| compound | symmetry | functional | remark | computed smallest vertical gap minus fundamental gap at the TASK level [eV] |
|---|---|---|---|---|
| NaBaAlWO6 | F-43m | TASK | - | 0.03 |
| KBaScWO6 | F-43m | TASK | - | 0.03 |
| SiB6CP6 | R3m | TASK | - | 1.94 |
| Be2PN3 | Cmc2_1 | TASK | - | 0.20 |
| La2Y5Hf6N15 | Cm | TASK | - | 0.26 |
| ThTaN3 | Pm-3m | TASK | - | 0.00 |
| ZnSiN2 | Pca2_1 | TASK | - | 0.28 |
| normal spinel MgAl2O4 | - | TASK | - | 0.01 |
| SrAcAlTiO6 | F-43m | TASK | - | 0.00 |
| GaCl3 | R-3 | TASK | - | 0.10 |
| Nd2HfBO2N3 | Pnma | TASK | 4f levels left out | 0.19 |
| Pt2Sc2O7 | C2/c | TASK | - | 0.12 |